At the r2SCAN meta-GGA level, a Ga atom (bonded to 4 O; 3.20 Å from the defect) at an O vacancy holding one H (charge +1; as H on metal; the missing O was bonded to 3 Ga; nearest metals Ga at 1.9 Å, Ga at 2.3 Å, Ga at 2.7 Å, Ga at 2.9 Å and Ga at 2.9 Å) in amorphous In-Ga oxide (In:Ga = 1:2) (remark: not checked against measurements; a learned potential made the glass; without the cell's charged background, about 0.2 eV higher per unit of positive charge; with the core hole its sign may differ) shows an initial-state Ga 1s binding-energy shift (relative to its element's mean in the defect-free film) of -0.31 eV and an initial-state Ga 1s binding-energy shift (relative to the same atom without the defect) of -0.12 eV.